Computed values

ordered AlP0.5As0.5 (Pmn21, no. 31)
functional: HSE06
theoretical bandgap energy: 2.35 eV

tungsten oxide WO2 (Pbcn, no. 60)
functional: HSEsol
theoretical bandgap energy: 0.00 eV

(11-20)-oriented BaCdOS surface (P63mc, no. 186), slab thickness = 10.4 Å
functional: PBEsol
theoretical bandgap energy: 2.04 eV

Ag-Cu compound Ag9Cu (P4/mmm, no. 123), (101) surface plane, slab thickness = 11.3 Å
functional: HSEsol
theoretical bandgap energy: 0.00 eV